Computed values

Calculations on Ir$_{5}$Pt$_{2}$ [R$\bar{3}$m] with DFT (r2SCAN) yield a volume of 14.5 Å³ per atom.

With DFT (r2SCAN), we obtain for In$_{2}$Li$_{9}$N$_{5}$ [P$\bar{1}$] a bulk modulus of 77 GPa.

Calculations on a (0001) slab of Br$_{6}$Cd$_{2}$Pb [R$\bar{3}$m] with r2SCAN+rVV10 yield a surface energy of 0.10 J/m².

Calculations on CsO$_{3}$Pa [Fd$\bar{3}$m] with DFT (r2SCAN) yield a magnetic moment of 0.00 μB per atom.